Calculated properties

When the band of the N-H stretch of NH bonded to three Ga (one mode per cell) at the reacting site before the step H* + H* → H2(g) (at two bonded surface atoms (Ga-H and N-H)) on otherwise clean GaN(10-10) (1.3 nm² supercell) is calculated with r2SCAN+rVV10, the harmonic wavenumber is 3428 cm-1, the anharmonic wavenumber (Morse estimate) is 3267 cm-1 and the harmonic wavenumber with D in place of H is 2504 cm-1. When the band of the bend of NH bonded to two Si (the higher in wavenumber of 2 such; one mode per cell) at the reacting site before the step N-H* + SiMe2(NMe2)2 → N-SiMe2(NMe2)* + HNMe2 on (0001) face of beta-Si$_3$N$_4$ carrying 6.0 NH$_2$ sites and 6.0 NH sites per nm² (1.5 nm² supercell) is calculated with DFT (PBEsol) (remark: such values missed their lab check in r2SCAN+rVV10), the harmonic wavenumber is 1186 cm-1. We ran HSE06 at r2SCAN's lattice on a C–C defect pair (C$_{Si}$–C$_{O}$) in alpha-quartz silicon(IV) oxide (charge +1, C1 symmetry, local vibrational mode: the 3rd highest of 3) (remark: its lab check passed, but had no case like this; may lie within the host's longitudinal optical band) and found that its harmonic wavenumber is 1329 cm-1. When a H–H defect pair (H$_{i}$–H$_{i}$) in o-hafnium(IV) oxide (space group Pca2$_1$) (charge 0, C1 symmetry, local vibrational mode: the 2nd highest of 4, a rattling of H2 mixed with its rotation, which is far from harmonic) is calculated with DFT (r2SCAN), the harmonic wavenumber is 1223 cm-1 and the harmonic wavenumber (D in place of H at both of the defect's H) is 882 cm-1.